Calculated properties

| formula | space group | case | method | remark | result |
|---|---|---|---|---|---|
| M-phase (P21/c) Hf0.5Zr0.5O2 (-111) film with 6 layers of metal ions and vacuum on both sides | - | Hf and Zr in alternate planes, bare, doped with 1 Ta for Hf and 1 N for O per 44 Å² cell, dopants in the middle layers | r2SCAN+rVV10 | not checked against measurements | shortest d(Ta–N) 1.99 angstrom; average bond vector change in regions remote from the dopants 0.01 angstrom |
| m-zirconia | - | H–Cl defect pair (H_i–Cl_O), charge -1, spin 1/2, on the O site with 3 Zr at a mean 2.09 Å, about C1 symmetry, nucleus: Zr with 6 O at 2.12 to 2.30 Å and 1 Cl at 2.47 Å, with the most spin | HSE06 hybrid DFT | hardly checked against measurements for such a metal; much of the isotropic part may be the PAW potential's error; the isotropic part is numerically unsure by about 3 MHz; the orbital term is left out, and may be large; the isotropic part lacks core polarization | isotropic hyperfine parameter a for zirconium-91 75.6 MHz |
| single Ge adatom supported on a WSe2 monolayer sheet | - | - | HSE06+D3(BJ)//r2SCAN+rVV10 | not checked against measurements | adatom adsorption energy, E_ads = E(slab+atom) − E(slab) − E(atom) -1.248 eV |
| reaction Ni(iPr-dad)2(g) + 2 (CH3)3CNH2(g) → Ni(s) + 6 CH3CH(CH3)NCH2(g) | - | iPr-dad: 1,4-diisopropyl-1,4-diazabutadiene | ωB97M-V with measured sublimation enthalpies | this method missed its lab check | ΔH_rxn(298 K) 3.24 eV |
| wurtzite AlN with Zn on 8.33% of the cation sites and Hf on 8.33% of the cation sites | - | (0001) film at -3% biaxial strain, one quasi-random Al40Zn4Hf4N48 cell, lowest unconstrained path found for polarization reversal in 48 formula units | r2SCAN meta-GGA | not checked against measurements | switching barrier E_b 92.0 meV per formula unit |
| 4H-SiC | P63mc | Au on Si's site, 4H polytype, charge 0, spin 3/2, on the hexagonal site of Si, about C3v symmetry, nucleus: Si with 4 C at 1.85 to 1.89 Å, 3.11 Å from the atom with the most spin, mean of 6 alike | HSE06 hybrid DFT | the isotropic part lacks core polarization | ²⁹Si isotropic hf coupling (A_xx + A_yy + A_zz)/3 3.93 MHz; axial component b of the ²⁹Si hyperfine tensor (A∥ = a + 2b) -0.30 MHz |
| amorphous HfO2 on monolayer WS2 | - | O vacancy (charge +2; 6.2 Å into the amorphous HfO2 from the interface; nearest its centre are O at 2.3 Å, O at 2.3 Å and O at 2.4 Å) in a stack | PBEsol on HSE06+D3(BJ) geometries | atoms' shifts narrowly missed their lab check; one small model of the interface; includes a wider rearrangement of the stack | defect-induced initial-state O 1s binding-energy shift for one atom 2.3 Å from the defect center (lower-valued of 2 site types at that distance) -0.24 eV; defect-induced chemical shift of the oxygen 1s binding energy (initial state, one atom, higher-valued of 2 environments at 2.3 Å from the defect centre) 0.53 eV; defect-induced O 1s BE shift in the initial-state approximation (one atom, 2.4 Å from the defect center) 0.54 eV; defect-induced Hf 4f BE shift in the initial-state approximation (one atom, 2.4 Å from the defect center) 0.73 eV; defect-induced O 1s BE shift in the initial-state approximation (one atom, 2.5 Å from the defect center) 0.41 eV; defect-induced initial-state O 1s binding-energy shift for one atom 2.7 Å from the defect center (lower-valued of 2 site types at that distance) 0.30 eV |
| HCOOH* → CHOH* + O* on Ir(211) at a MeCp precoverage of 1.6 nm⁻² | - | lateral cell area: 1.82 nm² | r2SCAN+rVV10//rev-vdW-DF2 | the same calculation in rev-vdW-DF2 missed its lab check on clean surfaces' barriers; any barrier to entering the layer is left out | saddle-point energy with respect to the gaseous reactant -0.71 eV |
| gas-phase formation of RuOCl2F2 and HF from RuOClF3 and HCl by protonolysis | - | - | ωB97M-V//ωB97X-D3(BJ) | this method missed its lab check on transition metals' reaction enthalpies | enthalpy of reaction at 298 K -36.8 kJ/mol; ΔG_rxn (100 °C, 1 bar) -35.7 kJ/mol; ΔG_rxn (200 °C, 1 bar) -35.4 kJ/mol; ΔG_rxn (300 °C, 1 bar) -35.1 kJ/mol; ΔG_rxn (400 °C, 1 bar) -34.9 kJ/mol |
| adsorbate-free AlN(10-10) | - | ordered monolayer of the alcohol C8H18O (R-OH → RO* + H*, R = octyl, H* on a surface anion), 2.59 molecules/nm², 2 per cell | BEEF-vdW on rev-vdW-DF2 geometries | this kind of calculation missed its lab check; such changes were mostly too negative | Φ_coated − Φ_uncoated (step in E_vac at zero band bending) -0.27 eV |
| IrAl | Pm-3m, cubic | Nb diffusion via vacancies, substitutional on the Al site, paired with V_Al | PBEsol on r2SCAN geometries | not checked against measurements; may not be converged with the cell's size | solute–vacancy binding enthalpy at 0 K (positive when the pair is bound) 0.31 eV |
| hydrogen interstitial (H_i) in a-In-Ga-Zn-O with In:Ga:Zn = 4:1:1 | - | S6 (174-atom structural model) | HSE06 (relaxed in HSE06) + transition-state theory with r2SCAN prefactors | a learned potential made the glass; the activation energy is too high, to judge by measurements | log10 D (cm²/s) at 100 °C, q = +1 -21.0; log10 D (cm²/s) at 200 °C, q = +1 -16.5; log10 D (cm²/s) at 300 °C, q = +1 -13.5; log10 D (cm²/s) at 400 °C, q = +1 -11.5 |
| amorphous In-Zn-O with In:Zn = 5:1 | - | 12 non-hydroxyl O atoms (those within 4 Å of the defect) at interstitial H (charge -1; as a hydroxyl; nearest metals In at 2.4 Å, In at 2.7 Å, In at 2.8 Å, In at 2.8 Å and Zn at 3.2 Å) | r2SCAN meta-GGA | not checked against measurements; a learned potential made the glass; it may ionize in a larger cell; metals trap two of the electrons, and in HSE06 such forms are almost never as stable as charge +1; includes a lasting rearrangement of the glass; without the cell's charged background, about 0.2 eV higher per unit of positive charge | mean O 1s ΔBE (initial state, same atoms, defective minus defect-free) 0.02 eV |
| Ti_int inside the layer in free-standing TiS3 monolayer | - | - | r2SCAN+rVV10 | depends on the cell's size; a carrier spreads over the cell; the same atoms are lower as another defect; not checked against measurements | q = 0 formation energy w.r.t. hcp Ti -0.55 eV; formation energy of the neutral defect under Ti-rich conditions -0.55 eV; formation energy of the neutral defect under S-rich conditions 3.92 eV |
| (-111)-oriented monoclinic HfO2 after surface hydroxylation (2.3 × 10¹⁴ terminal and 2.3 × 10¹⁴ bridging OH groups/cm²) | - | C atom (bonded to 3 H and Zn, and to Hf of the surface) of intact adsorbed ZnMe2, coverage 0.76 × 10¹⁴ cm⁻² | r2SCAN on r2SCAN+rVV10 geometries | - | ground-state partial charge on C from Bader analysis -0.57 e; final-state Bader charge of C, including the core-hole charge -1.27 e; change in adsorbate Bader electron population from the ground state to the core-hole state (overestimates electron transfer) 0.21 |
| gaseous MoO2(OiPr) | - | name: isopropoxodioxomolybdenum | G0W0@ωB97X-D3(BJ)//ωB97X-D3(BJ) | not checked against measurements | binding energy of occupied level 7, counted from the highest, with levels of like energy grouped 13.3 eV; binding energy of occupied level 8, counted from the highest, with levels of like energy grouped 13.4 eV; binding energy of occupied level 9, counted from the highest, with levels of like energy grouped 13.6 eV; binding energy of occupied level 10, counted from the highest, with levels of like energy grouped 14.2 eV; binding energy of occupied level 11, counted from the highest, with levels of like energy grouped 14.2 eV; binding energy of occupied level 12, counted from the highest, with levels of like energy grouped 14.5 eV |